First-principles data

Formula & Symmetry & Theory & Volume [Å3/atom] \\
\hline
TaZr₁₄Hf & Amm2, orthorhombic & r²SCAN & 23.0 \\
Ru₃La₁₁C₁₈ & R3̄, rhombohedral & r²SCAN & 17.5 \\